TeSe$_2$ (C2) by r2SCAN+rVV10 → shallow-donor binding energy in the hydrogenic effective-mass approximation 5.5 meV, effective Bohr radius of a hydrogenic donor 66.8 Å, effective static dielectric constant seen by a point charge 19.5
cubic BaSnO$_3$ (Pm$\bar{3}$m) by r2SCAN → shallow-donor binding energy in the hydrogenic effective-mass approximation 9.6 meV, effective Bohr radius of a hydrogenic donor 41.0 Å, effective static dielectric constant seen by a point charge 18.3
InGeSiAs (I2$_1$2$_1$2$_1$) by r2SCAN → shallow-donor binding energy in the hydrogenic effective-mass approximation 3.7 meV, effective Bohr radius of a hydrogenic donor 117.3 Å, effective static dielectric constant seen by a point charge 16.5
Cu$_2$HgSiTe$_2$S$_2$ (C2) by r2SCAN → shallow-donor binding energy in the hydrogenic effective-mass approximation 6.6 meV, effective Bohr radius of a hydrogenic donor 71.3 Å, effective static dielectric constant seen by a point charge 15.3
TlBaBiTeO$_6$ (P4/nmm) by r2SCAN+rVV10 → shallow-donor binding energy in the hydrogenic effective-mass approximation 2.7 meV, effective Bohr radius of a hydrogenic donor 56.0 Å, effective static dielectric constant seen by a point charge 47.8
Cd$_4$TeSe$_3$ (P$\bar{4}$3m) by r2SCAN+rVV10 → shallow-donor binding energy in the hydrogenic effective-mass approximation 12.3 meV, effective Bohr radius of a hydrogenic donor 57.4 Å, effective static dielectric constant seen by a point charge 10.2
SnGe$_2$O$_4$ (P4$_2$/mbc) by r2SCAN → shallow-donor binding energy in the hydrogenic effective-mass approximation 44.0 meV, effective Bohr radius of a hydrogenic donor 12.7 Å, effective static dielectric constant seen by a point charge 12.9
CsAg$_2$I$_3$ (P2$_1$) by r2SCAN+rVV10 → shallow-donor binding energy in the hydrogenic effective-mass approximation 77.6 meV, effective Bohr radius of a hydrogenic donor 12.2 Å, effective static dielectric constant seen by a point charge 8.2
Cd$_3$BeSe$_4$ (P$\bar{4}$3m) by r2SCAN+rVV10 → shallow-donor binding energy in the hydrogenic effective-mass approximation 21.6 meV, effective Bohr radius of a hydrogenic donor 34.7 Å, effective static dielectric constant seen by a point charge 9.6
Zn$_2$InAsTe$_2$ (P3m1) by r2SCAN+rVV10 → shallow-donor binding energy in the hydrogenic effective-mass approximation 7.0 meV, effective Bohr radius of a hydrogenic donor 85.5 Å, effective static dielectric constant seen by a point charge 12.0
Li$_3$HgZn$_2$In$_3$S$_9$ (Cm) by r2SCAN → shallow-donor binding energy in the hydrogenic effective-mass approximation 6.8 meV, effective Bohr radius of a hydrogenic donor 45.8 Å, effective static dielectric constant seen by a point charge 23.2
RbHg$_4$In$_2$Ga$_3$Se$_6$S$_6$ (P1) by r2SCAN → shallow-donor binding energy in the hydrogenic effective-mass approximation 15.4 meV, effective Bohr radius of a hydrogenic donor 34.4 Å, effective static dielectric constant seen by a point charge 13.6